Computed values

Calculations on FeInGaSe4 (I-4) with TM (remark: doubtful: it includes the strain energy of another functional's geometry) yield an enthalpy of mixing ΔH_mix from the I-42m end members FeIn2Se4 and FeGa2Se4 of -1.440 meV atom⁻¹.